HSEsol gives the (110) surface of InGaSSe in Pmn21 (11.8 Å film) (remark: doubtful: it includes the strain energy of another functional's geometry) a specific surface energy of 0.34 J/m².
r²SCAN+D3(BJ) gives the (100) surface of Pd4AgSn in C2/m (8.4 Å thick film) a specific surface energy of 1.92 J/m².